r2SCAN predicts that Rb2AuI4 (#123) has a largest atomic moment of 0.23 μB, a magnetisation of 0.00 T and a lead of parallel spins over the best other order of -36 meV per magnetic atom.
r2SCAN+U gives tokyoite (Ba2MnV2O8(OH)) a formation energy of -2.64 eV/atom.